DFT results

Na2PtH6 (space group Fm-3m) by a fit to the RPA's screening (on r2SCAN's bands) => inverse range of the screening 1.21 Å⁻¹
Rb2Pt2Sn (space group P-3m1) by DFT-r2SCAN => density 5.60 g/cm³, energy above competing phases 36 meV/atom, cohesive energy 3.56 eV/atom, states at Fermi level 0.49 per eV per atom
VMoO5(OH) (space group P1) by DFT-HSE06 => calculated band gap 2.9 eV
WSc₂O₆ (space group #162) by DFT-r2SCAN => static permittivity 67
CuKTe (space group #194) by r2SCAN+rVV10 => mean linear thermal expansion at 300 K in the full quasi-harmonic approximation by r2SCAN 23.3 10⁻⁶/K, share of the positive part of the expansion at 300 K that modes with a negative Grüneisen parameter cancel, by r2SCAN 1 %, adiabatic warming under pressure at 300 K by r2SCAN with dispersion forces 12.9 K/GPa
IrCoSb₂ (space group #164), element: Sb by a learned potential, harmonic, on a structure that the potential relaxed and DFT didn't => lowest optical phonon at Γ (negative if imaginary) by a learned potential 113 cm⁻¹, highest phonon at Γ without the LO shift by a learned potential 253 cm⁻¹, lowest phonon among the waves that double the cell (negative if imaginary) by a learned potential 57 cm⁻¹, most imaginary phonon (negative, or 0 if there is none) by a learned potential 0 cm⁻¹, top of the phonon spectrum by a learned potential 260 cm⁻¹, mean phonon frequency by a learned potential 148 cm⁻¹
Pb₄TeBr₆ (space group #44) by r2SCAN+rVV10 => energy of formation -0.9 eV per atom
WOBr₃ (tungsten oxytribromide) (space group #71) by DFT-PBEsol => electronic permittivity 6.59, lowest optical vibration at Γ 23 cm⁻¹, highest vibration at Γ, with the longitudinal shift 744 cm⁻¹, largest principal Born charge of W 12.01 e, largest principal refractive index 3.02
HgSeO₂F (space group #2) by DD-r2SCANH with spin-orbit coupling => calculated band gap 5.6 eV
Be(BF4)F (space group Cc), gap: HSE06, wavelength: 150, thickness: 500 by an independent-particle absorption spectrum (r2SCAN+rVV10, shifted to HSE06's gap) => calculated height of the onset of absorption above the band gap 0.53 eV, refractive index at 150 nm 1.39, birefringence at 150 nm 0.004
TiThBr₄Cl₄ (space group #82) by r2SCAN+rVV10 with independent particles and HSE06's gap, where absorption reaches 1 per μm (remark: by direct transitions alone, 0.04 eV above the indirect gap) => photon energy at which absorption reaches 1 per μm 3.23 eV
Na₆O₄ (space group #71) by r2SCAN+rVV10 => calculated band gap 2.5 eV